Computed values

| formula | symmetry | functional | long-wavelength refractive index | high-frequency relative permittivity | refractive index at 589 nm | long-wavelength Δn | birefringence at 589 nm | V<sub>d</sub> |
|---|---|---|---|---|---|---|---|---|
| Y5O4(TeO3)2Cl3 | C2/m | r2SCAN shifted to the HSE06 gap | 1.94 | 3.78 | 1.98 | 0.088 | 0.096 | 34 |